First-principles data

Crystal, System, Functional, Remark, ΔEB(Fe 2p3/2) relative to Fe bound to 5 C in Fe(CO)5(g) [eV]
"hydroxylated α-Al2O3(0001), with 15.3 bridging OH per nm²", "Fe atom (in C4FeO4; bonded to 4 C, and to O of the surface) of the adsorbed product of the step Fe(CO)5 → Fe(CO)4* + CO, coverage 0.73 per nm²", PBEsol ΔSCF on r2SCAN+rVV10 geometries, "not checked against measurements; the product may have lower forms; less sure, as electrons probably drifted into a level that the hole pulls down; less sure for a transition metal in a compound", -2.59